Simulation summary

t-ZrO2 (101) slab in vacuum (P42/nmc, 6 cation layers), indexed on a 3.6 × 3.6 × 5.2 Å cell, with 2 H2O taken up on each face, doped with 1 Si for Zr per 45 Å² cell, dopants in the middle layers by PBEsol on r2SCAN+rVV10 geometries (remark: not checked against measurements; sensitive to the arrangement of H) -> magnitude of the dopant-induced change in the vacuum potential step across the slab 0.00 eV
a free-standing (-111) film of 6 cation layers cut from monoclinic (P21/c) ZrO2, with 2 H2O taken up on each face, doped with 1 Sr for Zr and 1 O vacancy per 44 Å² cell, dopants in the middle layers by r2SCAN on r2SCAN+rVV10 geometries (remark: not checked against measurements; sensitive to the arrangement of H) -> magnitude of the dopant-induced change in the vacuum potential step across the slab 0.05 eV